DFT results

According to optB86b-vdW, Ag₂CuSnS₄ (Fmm2) (remark: doubtful: it includes the strain energy of another functional's geometry) has an enthalpy of formation of -0.3 eV atom⁻¹.

According to PBEsol, TaNbV₃ (Cm) (P = 6 GPa) has a lowest zone-center optical phonon frequency (negative if imaginary) of 139.9 cm-1.

At the r2SCAN50 level, K₂TlInI₄ (P2/m) shows a calculated minimum direct energy gap of 5.463 eV.

At the r2SCAN+SOC level, V2In (I4/mmm) (-1% biaxial strain in the (001) plane) shows a density of states N(E) averaged over approximately E_F ± 0.2 eV of 0.617 states/eV per atom, an avg. Fermi velocity v_F of 3.897 10⁵ m/s, an elastic strain energy of 2.867 meV atom⁻¹ and a half-trace of the in-plane stress tensor (compression negative) of -2.925 GPa.